{"compound": "clean ruthenium (0001) surface", "system": "reaction Ru(tmm)(CO)3 → Ru(tmm)(CO)3* (between the inhibitors; Ru(tmm)(CO)3 = tricarbonyl(trimethylenemethane)ruthenium) at a full inhibitor layer of FC6H4NH2 (bound by FC6H4NH2 → C6H5NF* + ½ H2; 2.5 per nm²), less one molecule per cell,, 1.57 nm² supercell, gas pressure 10 Pa", "method": "transition-state theory on rev-vdW-DF2//r2SCAN+rVV10", "remark": "not checked against measurements; from a constrained structure, not a true saddle; the top may be a constrained point on the way into the layer; with estimated vibrations", "log10 of the first-order rate constant for reaction of the adsorbed species, in s⁻¹, at 250 °C": 7.4}
{"compound": "hydroxylated (0001) face of hexagonal wurtzite ZnO with OH in bridging positions at 5.6 groups per nm²", "system": "Mo(CO)6 adsorbed, surface cell area 1.08 nm²", "method": "r2SCAN+rVV10", "remark": "the polar slab has an unscreened field", "shortest distance from the molecule's O to the surface's Zn [Å]": 3.00, "total Bader charge of the adsorbed molecule [e]": -0.06}